Calculations on Sc4Zr2ZnGaC2 (I4/mmm) with r2SCAN (remark: doubtful: the cell and its end members may not have kept one structure) yield a mixing enthalpy with respect to P4/mmm Sc2ZrGaC and P4/mmm Sc2ZrZnC of -13.84 meV/atom.